Y2RhGa3, (10-10) film, thickness ≈ 14 Å, indices referred to the ordered cell
functional: HSE06 hybrid DFT
calculated band gap: 0.00 eV

La2Zr3Zn2, (11-20) film, thickness ≈ 8 Å, indices referred to the ordered cell
functional: r2SCAN meta-GGA
work function: 3.33 eV

Ba2Mg4Sn3Bi (space group P-4m2), neutral point defect V_{Sn} (5-fold site), 30-atom supercell
functional: r2SCAN meta-GGA
remark: doubtful
density of states within about 0.4 eV of the Fermi level: 0.276 states/eV per atom

Ga7AlN5As3 (space group P3m1)
functional: r2SCAN meta-GGA
density of states within about 0.4 eV of the Fermi level: 0.073 states/eV per atom

Ta3NbP4 (space group Pmm2), neutral point defect V_{P} (site 2 of 4), 32-atom supercell
functional: GAM
density of states within about 0.4 eV of the Fermi level: 0.292 states/eV per atom

YCu2O4 (space group C2/c), Cd substituting for Cu, 1 in 8
functional: PBEsol+DMFT
largest lasting moment of a d shell in the paramagnet: 0.671 μB
largest instantaneous moment of a d shell: 0.902 μB

La2NSeF (space group C2/m), (110) surface plane, slab thickness = 11.4 Å
functional: DFT-LDA
ionization energy: 4.71 eV

La5InTe4 (space group I4/m), neutral In interstitial, 30-atom cell
functional: rVV10
density of states within about 0.4 eV of the Fermi level: 0.607 states/eV per atom